Simulation summary

| Crystal | Symmetry | System | Method | Remark | Result |
|---|---|---|---|---|---|
| indium monophosphide | - | Clᵢ migration, path: the lowest for long-range travel, charge -1 | r2SCAN | this method missed its lab check | migration barrier at a hydrostatic volume change of -1.5% 0.906 eV; migration barrier at a hydrostatic volume change of +1.5% 0.866 eV; migration barrier at -2% biaxial strain in the (001) plane in the most favourable orientation 0.880 eV; migration barrier at +2% biaxial strain in the (001) plane in the most favourable orientation 0.807 eV; migration barrier at -1% strain under uniaxial stress along [110] in the most favourable orientation 0.855 eV; migration barrier at +1% strain under uniaxial stress along [110] in the most favourable orientation 0.847 eV |
| α-cristobalite SiO2(101) with 4.9 single silanols per nm² | - | band of the Si-O stretch of O bonded to Al and Si (mixed with the Al-O stretch of O bonded to Al and Si; one mode per cell) at the reacting site before the step Al-O-H* + Hf(NMe2)4 → Al-O-Hf(NMe2)3* + HNMe2 (earlier: AlMe3 monomer binds at O-H and loses Me as CH4, then H2O replaces the grafted group's Me with OH, releasing CH4 (twice)), 1.6 nm² cell | r2SCAN+rVV10 | - | mean length of the stretching bonds 1.589 Å; Cartesian force constant between the bond's two atoms (along the bond) 32.1 eV/Å²; share of the named motion in the band 60 % |
| single Co adatom on Bi-substituted Cu(100) (Bi in 1/4 of the top layer) | - | - | transition-state theory on r2SCAN+rVV10 | not checked against measurements; the adatom is metastable, as it's lower once it enters or rearranges the surface; the added element's arrangement is assumed | rate per path of hopping in the easiest direction (25 °C) 95000 s⁻¹; rate per path of hopping in the easiest direction (100 °C) 3.1e+06 s⁻¹; rate per path of hopping in the easiest direction (250 °C) 1.6e+08 s⁻¹; rate per path of hopping in the easiest direction (400 °C) 1.5e+09 s⁻¹ |
| bare Mo(110) | - | band of the rock of CH3 bonded to three Mo (mixed with the torsion of CH3 bonded to three Mo; the lower in wavenumber of 2 such; one mode per cell) at the reacting site before the step Me* + H* → CH4 (earlier: CH4 dissociates at a bond to H), 1.1 nm² cell | r2SCAN+rVV10 | such values missed their lab check in r2SCAN+rVV10 | harmonic wavenumber 451 cm-1; harmonic wavenumber with D in place of H 326 cm-1 |
| slab of GaN with SiO₂-covered polar faces | - | O atom (bonded to 2 Si at 1.61 Å with an angle of 173°; 3.1 Å from the defect's centre; 2.5 Å into the amorphous SiO2 from the interface at the Ga face (0001) of GaN) at a Ga dangling bond (backed by three N) with added F (charge 0; at the interface at the Ga face (0001) of GaN) in a stack | PBEsol ΔSCF on HSE06 geometries | atoms' shifts narrowly missed their lab check; one small model of the interface | core-level O 1s binding-energy shift (relative to the mean line inside the amorphous SiO2 without the defect) -0.68 eV; initial-state part of the O 1s shift (relative to the mean line inside the amorphous SiO2 without the defect) -0.46 eV; final-state (screening) part of the O 1s shift (relative to the mean line inside the amorphous SiO2 without the defect) -0.22 eV |
| (0001) surface of β-Si₃N₄ terminated by NH₂ (6.0 nm⁻²) and NH (6.0 nm⁻²) | - | etch step (*N)2(*NH)Si(OCH3) + H2O(g) → (*N)2(*NH)Si(OH) + CH3OH(g) (H2O replacing OCH3), supercell cross-section 1.50 nm² | transition-state theory on HSE06-D3(BJ)//r2SCAN+rVV10 | r2SCAN+rVV10 missed its lab check on barriers; a lower path may exist | log10 of the rate of crossing the barrier in s⁻¹ (from the gas at 1 Torr, per free site, 25 °C) -33.5; log10 of the rate of crossing the barrier in s⁻¹ (from the gas at 1 Torr, per free site, 250 °C) -18.4; log10 of the rate of crossing the barrier in s⁻¹ (from the gas at 1 Torr, per free site, 600 °C) -10.3; log10 of the rate constant of crossing the barrier in s⁻¹ (from the adsorbed state, 25 °C) -30.1; log10 of the rate constant of crossing the barrier in s⁻¹ (from the adsorbed state, 250 °C) -12.1; log10 of the rate constant of crossing the barrier in s⁻¹ (from the adsorbed state, 600 °C) -2.5 |
| hydroxylated (0001) surface of hexagonal La₂O₃ with 10.0 OH groups per square nanometer | - | band of the bend of OH bonded to three La (mixed with the bend of OH bonded to two La; the 3rd highest in wavenumber of 3 such; 5 modes per cell) at the reacting site before the step O-H* + MoO2Cl2 → O-MoO2Cl* + HCl, supercell cross-section 1.2 nm² | rev-vdW-DF2 | not checked against measurements; one of several forms of this termination; less sure, as it couples to atoms that were held | infrared intensity (per cell, field normal to the surface) 17 km/mol |
| gallium monoarsenide | - | Ga_As-Ga_As, charge 0, spin 1, about Cs symmetry, nucleus: As with 4 Ga at 2.44 to 2.46 Å, 4.11 Å from the atom with the most spin, mean of 2 alike | DD-PBE0 on HSE06 geometries | the ground state is unsure; the isotropic part lacks core polarization | isotropic ⁷⁵As hyperfine coupling a 13.9 MHz; axial ⁷⁵As hyperfine coupling b (A∥ = a + 2b) 7.08 MHz |
| reaction Ti(N(CH3)2)2Cl2* → Ti(CH3NCH2)(N(CH3)2)Cl2* + H* on Al-terminated γ-TiAl(110) precovered with 6.6 H per nm² | - | cell cross-section 1.37 nm^2 | harmonic transition-state theory on optB88-vdW//rev-vdW-DF2 | the same calculation in rev-vdW-DF2 missed its lab check on clean surfaces' barriers; the layer has a lower arrangement that the search missed; counts from the reactant's rearranged layer; the top may be too high, as its layer is in a higher form than the reactant's; may be too fast, as any rise to the separated fragments isn't counted | log10 of the reaction probability per collision from the gas (300 °C, if the layer doesn't block it) 0.0 |
| amorphous Ga-Zn oxide (Ga:Zn = 2:1) | - | O atom (bonded to 2 Ga and 1 Zn; 3.63 Å from the defect) at interstitial H (charge -1; as H on metal; nearest metals Ga at 1.6 Å, Ga at 2.7 Å, Zn at 3.0 Å, Zn at 3.0 Å and Ga at 3.1 Å) | r2SCAN | not checked against measurements; a learned potential made the glass; usually not the lowest form at this charge; without the cell's charged background, about 0.2 eV higher per unit of positive charge; with the core hole its sign may differ | initial-state O 1s binding-energy shift (relative to its element's mean in the defect-free film) -0.33 eV; initial-state O 1s binding-energy shift (relative to the same atom without the defect) -0.16 eV |
| elemental silicon | - | I_Si, 1 × 10²⁰ cm⁻³ defects in the +2 charge state, 1 unpaired electron each, excluding scattering by free carriers | PBEsol (partly with r2SCAN force constants) + T-matrix and Boltzmann transport | the same calculation in r2SCAN missed its lab check on dopants that give free carriers; leaves out scattering by the defect's spin or reorientation; from a small supercell, whose images affect the defect strongly | mean phonon-defect scattering rate from the force-constant change alone (1 THz) 0.54 ns⁻¹; mean phonon-defect scattering rate from the force-constant change alone (1.5 THz) 3.3 ns⁻¹; mean phonon-defect scattering rate from the force-constant change alone (2 THz) 16 ns⁻¹; mean phonon-defect scattering rate from the force-constant change alone (3 THz) 210 ns⁻¹; mean phonon-defect scattering rate from the force-constant change alone (4 THz) 130 ns⁻¹; mean phonon-defect scattering rate from the force-constant change alone (6 THz) 140 ns⁻¹ |
| interstitial F in a non-crystalline In-Ga-Zn mixed oxide (In:Ga:Zn = 10:1:1 by moles of metal) | - | mean over 3 sites with 2 In + 1 Zn around the defect's anion | HSE06 | a learned potential made the glass; not checked against measurements; a lower hop is often missed; one hop doesn't show how mobile it is; the sites that gave a value needn't be typical | lowest single-hop barrier (charge -1, F moves to another place) 1.00 eV |
| one K atom on free-standing monolayer 1H-MoS2 with O in place of both S atoms of one column | - | - | r2SCAN+rVV10 | this method missed its lab check | binding energy (at its deepest site, against the free atom, positive if bound) 2.39 eV; energy relative to the free atom (at the transition state for passing through) 7.09 eV; energy relative to bulk K (at its deepest site) -1.47 eV; energy relative to bulk K (at the transition state for passing through) 8.01 eV; energy relative to an adatom on the pristine sheet (at its deepest site) -0.45 eV; energy relative to an adatom on the pristine sheet (at the transition state for passing through) 9.03 eV |
| zinc monoselenide | - | V_Zn-Cl_Se, charge-state-specific ground-state geometry | HSE06 | not checked against measurements | relaxation volume (charge -1, Fermi level at the valence band top) -10.1 Å³; relaxation volume (charge -1, Fermi level at the conduction band bottom) -21.6 Å³; slope of the formation energy with tensile biaxial strain in the (001) plane (charge -1, Fermi level at the valence band top) 33 meV/%; slope of the formation energy with tensile strain under uniaxial stress along [110] (charge -1, Fermi level at the valence band top, minimum over orientations) 13 meV/%; slope of the formation energy with tensile strain under uniaxial stress along [110] (charge -1, Fermi level at the valence band top, maximum over orientations) 20 meV/% |
| NbN | Fm-3m | under a constant hydrostatic pressure of 4 GPa, in tension along [111], other stresses relaxed, stress and strain counted from the hydrostatic state | r2SCAN | in r2SCAN the structure is unstable, or nearly so, even before it's strained | strain enthalpy (at 15% tensile strain) 125.5 meV/atom; strain enthalpy (at 17.5% tensile strain) 168.8 meV/atom; strain enthalpy (at 20% tensile strain) 222.9 meV/atom; strain enthalpy (at 22.5% tensile strain) 288.5 meV/atom; strain enthalpy (at 25% tensile strain) 365.9 meV/atom; strain enthalpy (at 27.5% tensile strain) 454.7 meV/atom |
| the reaction W(C6H6)* → W(cyclo[CCHCHCHCHCH])* + H* on W(110) | - | - | harmonic transition-state theory on RPBE//rev-vdW-DF2 | an adsorbate's ring lies on the surface, and has nearly left its metal | log10 of the forward rate constant in s⁻¹ (200 °C) 5.3; log10 of the forward rate constant in s⁻¹ (300 °C) 6.8; log10 of the forward rate constant in s⁻¹ (400 °C) 7.8; log10 of the backward rate constant in s⁻¹ (300 °C, per site at unit coverages) 1.1 |
| clean InN(0001)-(2×2) with In adatoms | - | reaction H2(g) → H* + H* (dissociative adsorption; H goes to the In adatom and H to the In rest atom) at an adatom and the nearest rest atom (bare In and bare In), periodic surface cell, 1.30 nm² | rev-vdW-DF2//r2SCAN+rVV10 | r2SCAN+rVV10 missed its lab check on barriers; its electronic state is in doubt; the path was followed in a higher electronic state | reverse barrier 1.03 eV |
| cubic aluminium | Fm3̄m, cubic | interstitial B paired with Ti substituting for Al, 108-site cell, d_pair = 2.18 Å, 4 host neighbors in common, CN(B–Al) = 5 | RPBE on rescaled r2SCAN geometries | not checked against measurements; the interaction reaches far, so further shells and periodic images may matter | binding energy (positive if they attract) 0.284 eV |
| CH₃NC(CH₃)N on (010)-oriented NiSi with a mixed Ni/Si terminating layer (crystal axes chosen so that b < a < c) | - | - | r2SCAN+rVV10//rev-vdW-DF2 | the same calculation in rev-vdW-DF2 missed its lab check | formation energy (against CH4(g), NH3(g) and H2(g)) 2.22 eV |
| single Sn atom inserted into an amorphous SiCN:H network with 21 at.% H | - | charge state 0, averaged over the lowest-energy site in each cell | r2SCAN | this method missed its lab check; the glass is a bond-switching model; the guest binds to a flaw of the glass in some cells | distance from Sn to its nearest atom 2.09 Å |
| wurtzite AlN | P63mc | Mg on Al's site next to S on N's site, charge +1, spin 1/2, about Cs symmetry, nucleus: Mg with 4 N at 1.97 to 2.41 Å and 1 S at 2.35 Å, part of the defect, 2.12 Å from the atom with the most spin | r2SCAN on HSE06 geometries | the isotropic part lacks core polarization | isotropic ²⁵Mg hyperfine coupling a 3.04 MHz; axial ²⁵Mg hyperfine coupling b (A∥ = a + 2b) -1.93 MHz |
| Se_N substitutional at a three-Ga-backed N dangling-bond site near a Si₃N₄/polar-face GaN interface | - | in the GaN, 1.1 Å away from interface 2 with Si₃N₄, nitrogen face (0001̄) | r2SCAN | one site in one model; a metastable level in HSE06; the defect moves or rebonds away from this site; the carrier is trapped on other atoms nearby; its depth differs with its charge; the same calculation in HSE06 missed its lab check | transition level above valence band of GaN (+2/+1) 0.87 eV |
| non-crystalline In–Ga–Zn oxide with [In]:[Ga]:[Zn] = 1:4:1 | - | O atom (bonded to 1 In, 1 Ga and 2 Zn; 3.69 Å from the defect) at interstitial H (charge -1; as H on metal; nearest metals Ga at 1.7 Å, Ga at 1.8 Å, Ga at 2.7 Å, Ga at 2.9 Å and Zn at 3.2 Å) | LAK on r2SCAN geometries | such values missed their lab check; a learned potential made the glass; usually not the lowest form at this charge | quadrupole coupling C_Q of ¹⁷O 2.90 MHz |
| monoclinic HfO₂(001) film on an amorphous SiO₂ substrate | - | O atom (bonded to 1 H at 0.96 Å and 2 Hf at 2.12 to 2.16 Å; bonded to the added H; 0.2 Å into the monoclinic HfO2 from the interface) at an O vacancy with added 2 H (charge +4; 0.1 Å into the amorphous SiO2 from the interface) in a stack | HSE06 ΔSCF | atoms' shifts narrowly missed their lab check; one small model of the interface; the passivant doesn't stay bonded at the defect | core-level O 1s binding-energy shift (relative to the mean line inside the monoclinic HfO2 without the defect) 3.38 eV |